Simulation summary

With GGA-PBE, we obtain for MgInGe [F-43m] (remark: without LO-TO splitting) a maximum zone-center phonon frequency (no LO-TO splitting) of 180 cm-1.